With r2SCAN+rVV10 shifted to the HSE06 gap, we obtain for Br7 Cs1 Pb3 (space group C2/m) a principal refractive index at 589 nm (axis inclined 25° to c) of 2.27, an index of refraction at 39° to the a-axis for a wavelength of 589 nm of 2.29 and a refractive index along the b axis at 589 nm of 2.43. Calculations on Bi3 S6 Sc1 (space group P2_1/m) with r2SCAN shifted to the HSE06 gap+SOC yield a refractive index along the b axis at 589 nm of 4.06, an index of refraction at 31° to the a-axis for a wavelength of 589 nm of 4.16 and a principal refractive index at 589 nm (axis inclined 18° to c) of 4.29. Calculations on Li2 Nb1 Ru2 Si2 Ta1 (space group P-4m2) with r2SCAN shifted to the HSE06 gap yield a refractive index at 589 nm (E ⊥ c) of 6.10 and a refractive index along the c axis at 589 nm of 6.18. Calculations on O7 Rb4 Si2 Zn1 (space group P-1) with r2SCAN shifted to the HSE06 gap yield a principal refractive index at 589 nm (axis inclined 26° to c) of 1.58, an index of refraction at 17° to the a-axis for a wavelength of 589 nm of 1.59 and a 589 nm refractive index along an indicatrix axis inclined at 46° to b of 1.61.